crystal & space group & system & functional & remark & result \\
\hline
m-HfO₂ & - & sulfur-hydrogen pair (S_O–Hᵢ), charge-state-specific ground-state geometry & DD-r2SCAN & not checked against measurements & lowest principal value of the elastic dipole (positive if it expands the crystal) (charge +1, Fermi level at the valence band top) -1.9 eV; middle principal value of the elastic dipole (positive if it expands the crystal) (charge +1, Fermi level at the valence band top) 9.6 eV; highest principal value of the elastic dipole (positive if it expands the crystal) (charge +1, Fermi level at the valence band top) 23.0 eV \\
α-Al₂O₃ & R-3c & zirconium-hydrogen pair (Zr_Al–Hᵢ), charge-state-specific ground-state geometry & r²SCAN & not checked against measurements & lowest principal value of the elastic dipole (positive if it expands the crystal) (charge 0) 14.0 eV; middle principal value of the elastic dipole (positive if it expands the crystal) (charge 0) 25.4 eV; highest principal value of the elastic dipole (positive if it expands the crystal) (charge 0) 25.4 eV \\
cubic Y2O3 & Ia-3 & Ca on Y's site next to Zr on Y's site, in its lowest form at each charge & HSEsol & the supercell may bias an open shell's anisotropy; not checked against measurements & lowest principal value of the elastic dipole (positive if it expands the crystal) (charge -1, Fermi level at the valence band top) -4.6 eV; middle principal value of the elastic dipole (positive if it expands the crystal) (charge -1, Fermi level at the valence band top) -3.0 eV; highest principal value of the elastic dipole (positive if it expands the crystal) (charge -1, Fermi level at the valence band top) 0.0 eV \\
4H-SiC & P63mc & B on Si's site next to N on C's site, in its lowest form at each charge & DD-r2SCAN & not checked against measurements & lowest principal value of the elastic dipole (positive if it expands the crystal) (charge 0) -15.2 eV; middle principal value of the elastic dipole (positive if it expands the crystal) (charge 0) -15.2 eV; highest principal value of the elastic dipole (positive if it expands the crystal) (charge 0) -0.4 eV \\
C & Fd-3m & sulfur–vacancy pair (S_C–v_C), at the lowest point of the migration energy curve & r²SCAN & this method missed its lab check & lowest principal value of the elastic dipole (positive if it expands the crystal) (charge 0) -28.1 eV; middle principal value of the elastic dipole (positive if it expands the crystal) (charge 0) 19.9 eV; highest principal value of the elastic dipole (positive if it expands the crystal) (charge 0) 19.9 eV \\
Si & - & indium-indium pair (In_Si–In_Si), charge-state-specific ground-state geometry & DD-r2SCAN & - & lowest principal value of the elastic dipole (positive if it expands the crystal) (charge -1, Fermi level at the valence band top) 7.5 eV; middle principal value of the elastic dipole (positive if it expands the crystal) (charge -1, Fermi level at the valence band top) 16.8 eV; highest principal value of the elastic dipole (positive if it expands the crystal) (charge -1, Fermi level at the valence band top) 16.8 eV \\
alpha-quartz SiO₂ & - & gallium-hydrogen pair (Ga_Si–Hᵢ), charge-state-specific ground-state geometry & HSEsol & not checked against measurements & lowest principal value of the elastic dipole (positive if it expands the crystal) (charge 0) 0.4 eV; middle principal value of the elastic dipole (positive if it expands the crystal) (charge 0) 1.2 eV; highest principal value of the elastic dipole (positive if it expands the crystal) (charge 0) 4.4 eV \\
A-type La₂O₃ & - & silicon-strontium pair (Si_La–Sr_La), charge-state-specific ground-state geometry & r²SCAN & not checked against measurements & lowest principal value of the elastic dipole (positive if it expands the crystal) (charge -2, Fermi level at the valence band top) 1.2 eV; middle principal value of the elastic dipole (positive if it expands the crystal) (charge -2, Fermi level at the valence band top) 6.3 eV; highest principal value of the elastic dipole (positive if it expands the crystal) (charge -2, Fermi level at the valence band top) 11.3 eV \\
rhombohedral perovskite LaAlO₃ & - & silver interstitial, at the lowest point of the migration energy curve & r²SCAN & rough, as the host's stress is far from linear; a rival form or path lies close; not checked against measurements & lowest principal value of the elastic dipole (positive if it expands the crystal) (charge +1, Fermi level at the valence band top) 24.6 eV; middle principal value of the elastic dipole (positive if it expands the crystal) (charge +1, Fermi level at the valence band top) 27.3 eV; highest principal value of the elastic dipole (positive if it expands the crystal) (charge +1, Fermi level at the valence band top) 38.0 eV \\
AlN & - & calcium-zirconium pair (Ca_Al–Zr_Al), charge-state-specific ground-state geometry & r²SCAN & not checked against measurements & lowest principal value of the elastic dipole (positive if it expands the crystal) (charge +1, Fermi level at the valence band top) 24.2 eV; middle principal value of the elastic dipole (positive if it expands the crystal) (charge +1, Fermi level at the valence band top) 25.6 eV; highest principal value of the elastic dipole (positive if it expands the crystal) (charge +1, Fermi level at the valence band top) 29.5 eV \\
monoclinic ZrO2 & P21/c & Nb on Zr's site next to a vacancy of O, in its lowest form at each charge & DD-r2SCAN & the supercell may bias an open shell's anisotropy; not checked against measurements & lowest principal value of the elastic dipole (positive if it expands the crystal) (charge 0) -5.9 eV; middle principal value of the elastic dipole (positive if it expands the crystal) (charge 0) -3.6 eV; highest principal value of the elastic dipole (positive if it expands the crystal) (charge 0) -2.6 eV \\
GaAs & - & tantalum interstitial, charge-state-specific ground-state geometry & r²SCAN & - & lowest principal value of the elastic dipole (positive if it expands the crystal) (charge +1, Fermi level at the valence band top) 5.0 eV; middle principal value of the elastic dipole (positive if it expands the crystal) (charge +1, Fermi level at the valence band top) 7.7 eV; highest principal value of the elastic dipole (positive if it expands the crystal) (charge +1, Fermi level at the valence band top) 7.7 eV \\
ordered Hf₀.₅Zr₀.₅O₂ & Pc & silicon-tungsten pair (Si_Hf–W_Hf), alloy with ordered site occupancies, energetically preferred defect structure taken separately for each charge & r²SCAN & the supercell may bias an open shell's anisotropy; not checked against measurements & lowest principal value of the elastic dipole (positive if it expands the crystal) (charge +1, Fermi level at the valence band top) -13.7 eV; middle principal value of the elastic dipole (positive if it expands the crystal) (charge +1, Fermi level at the valence band top) -3.4 eV; highest principal value of the elastic dipole (positive if it expands the crystal) (charge +1, Fermi level at the valence band top) 7.2 eV \\
zinc-blende InP & F-43m & Be on In's site next to Sn on In's site, in its lowest form at each charge & DD-r2SCAN & - & lowest principal value of the elastic dipole (positive if it expands the crystal) (charge 0) -10.9 eV; middle principal value of the elastic dipole (positive if it expands the crystal) (charge 0) -10.8 eV; highest principal value of the elastic dipole (positive if it expands the crystal) (charge 0) -10.5 eV \\
tetragonal rutile SnO₂ & - & indium-indium pair (In_Sn–In_Sn), charge-state-specific ground-state geometry & HSE & the supercell may bias an open shell's anisotropy; not checked against measurements & lowest principal value of the elastic dipole (positive if it expands the crystal) (charge 0) 2.7 eV; middle principal value of the elastic dipole (positive if it expands the crystal) (charge 0) 16.7 eV; highest principal value of the elastic dipole (positive if it expands the crystal) (charge 0) 23.4 eV \\
Si2N2O & Cmc21 & C on N's site next to N on O's site, in its lowest form at each charge & r²SCAN & the supercell may bias an open shell's anisotropy; not checked against measurements & lowest principal value of the elastic dipole (positive if it expands the crystal) (charge +1, Fermi level at the valence band top) -20.2 eV; middle principal value of the elastic dipole (positive if it expands the crystal) (charge +1, Fermi level at the valence band top) -1.0 eV; highest principal value of the elastic dipole (positive if it expands the crystal) (charge +1, Fermi level at the valence band top) 9.6 eV \\
GaN & - & lithium-sulfur pair (Li_Ga–S_N), charge-state-specific ground-state geometry & r²SCAN & not checked against measurements & lowest principal value of the elastic dipole (positive if it expands the crystal) (charge -1, Fermi level at the valence band top) 11.4 eV; middle principal value of the elastic dipole (positive if it expands the crystal) (charge -1, Fermi level at the valence band top) 12.4 eV; highest principal value of the elastic dipole (positive if it expands the crystal) (charge -1, Fermi level at the valence band top) 15.5 eV \\
Ge & - & silicon-hydrogen pair (Si_Ge–Hᵢ), charge-state-specific ground-state geometry & DD-r2SCAN & - & lowest principal value of the elastic dipole (positive if it expands the crystal) (charge -1, Fermi level at the valence band top) -0.7 eV; middle principal value of the elastic dipole (positive if it expands the crystal) (charge -1, Fermi level at the valence band top) 0.8 eV; highest principal value of the elastic dipole (positive if it expands the crystal) (charge -1, Fermi level at the valence band top) 0.8 eV \\